Computed values

With HSE06, we obtain for Ge hopping along Si²⁺-O-C(for Si³⁺) at a Si(110)/SiO2 interface, model D (across 12: Si-O-Si 134°) an E_form vs. the atom in crystalline Si of 2.44 eV.
With r2SCAN (our DFT code, on VASP's structure), we obtain for Se for Si in plane 2 (site 1, with 4 Si as neighbours) at a contact of amorphous Ti0.50Si0.50 on Si, sample 19 a segregation energy E_seg from the bulk of -1.90 eV and a shift in the Schottky barrier for electrons of -0.236 eV.
Calculations on atomic oxygen on the Rh monolayer supported on Os(0001) at a strain of -2.3% with BEEF-vdW (VASP, free layers: 2, k points: 12, layers: 4, spin orbit: False) yield an O adsorption energy at 1/4 ML coverage of -1.72 eV and an O–surface stretching frequency at 1/4 ML of 470 cm-1.
Calculations on O adsorbed on monolayer Pd on Pt(111) after exposure to 300 L of O₂ at 600 K with r2SCAN (VASP) yield a differential O adsorption energy at the final coverage of -1.45 eV and an average adsorption energy E_ads per oxygen adatom of -1.45 eV.
With r2SCAN (our DFT code, on a learned potential's structure), we obtain for the O-doped Cu Σ5(210) GB (interstitial site 1) an area-specific resistance of 1.256 fΩ m².
Calculations on Ga for Si in plane 5 (site 1, with 1 Ge and 3 Si as neighbours) at a contact of amorphous Ti0.33(Si,Ge)0.67 on Si0.5Ge0.5, sample 4 with HSE06+SOC yield a segregation energy E_seg from the bulk of -0.41 eV and a shift in the Schottky barrier for electrons of 1.002 eV.
Calculations on B substituting for Si in plane 2 (site 1, 4 Si neighbors) at the a-Ti₀.₅₀Si₀.₅₀/Si interface, sample 14 with HSE06+SOC yield a segregation energy E_seg from the bulk of -0.85 eV and a shift in the Schottky barrier for electrons of 0.171 eV.
Calculations on S hopping along Sn(for Si¹⁺)-Se(for O)-Ge(for Si⁴⁺) at a Si(111)/SiO2 interface, model C (across 20: Si-O-Si 135°) with HSE06 yield a ΔE of the hop of -0.130 eV and a hopping barrier of 0.26 eV.